| Formula | Space group | Method | Result |
|---|---|---|---|
| α-hafnium oxyphosphate | C2/m, #12 | HSE | calculated Eg 6.78 eV |
| alpha-dicesium molybdate | - | r²SCAN | ε_STH − ε_VBM 2.72 eV; STH binding energy 0.89 eV |
| Sc3SnN2 | P63/mmc, #194 | r²SCAN | elongation of the Wulff polyhedron 1.45; flatness of the equilibrium crystal shape 1; surface area fraction of the dominant form on the equilibrium crystal shape 35 %; area-weighted mean surface energy from the Wulff construction 1.54 J m-2; nanoparticle formation energy (size 5 nm) -1.493 eV atom⁻¹; particle sphericity from the Wulff construction 0.93 |
| Fe3CoAl | Cm, #8 | r²SCAN | incompressibility 158 GPa |
| Cd2TeS | P-4m2 | r²SCAN+rVV10 | elongation of the Wulff polyhedron 1; flatness of the equilibrium crystal shape 1.02; surface area fraction of the dominant form on the equilibrium crystal shape 66 %; area-weighted mean surface energy from the Wulff construction 0.413 J m-2; nanoparticle formation energy (size 5 nm) -0.513 eV atom⁻¹; particle sphericity from the Wulff construction 0.92 |
| Hf2CoP | P21/m, #11 | r²SCAN | calculated density 11.60 g/cm³; energy relative to competing phases 14 meV/atom; atomisation energy per atom 6.17 eV atom⁻¹; DOS at the Fermi level 0.59 per eV per atom |
| Ti2PtN(001) | Cmcm, #63 | r²SCAN | work function 4.05 eV |
| Cu2CdGeSe3S | Cm, #8 | r²SCAN | calculated Eg 0.30 eV |